Computed values

At the PET-OMat-S (machine-learned potential) level, wurtzite AlP in P63mc (+1.6% biaxial strain in the (0001) plane) shows an energy relative to the unstrained structure of 6.185 meV per atom and an average in-plane stress (tensile positive) of 2.879 GPa.
At the DFT (r2SCAN) level, RbSrCO3F in P-6m2 (+2% equibiaxial strain in (10-10)) shows an energy relative to the unstrained structure of 3.884 meV per atom and an average in-plane stress (tensile positive) of 1.774 GPa.
According to r2SCAN+D4, Cu3AgCl4 in I-42m (-1.6% equibiaxial strain in (001)) has an energy relative to the unstrained structure of 0.615 meV per atom and an average in-plane stress (tensile positive) of -0.297 GPa.
At the PET-OMat-S (machine-learned potential) level, ordered Sc0.75Al0.25N in Pm-3m (+3% equibiaxial strain in (001)) shows an energy relative to the unstrained structure of 23.06 meV per atom and an average in-plane stress (tensile positive) of 10.53 GPa.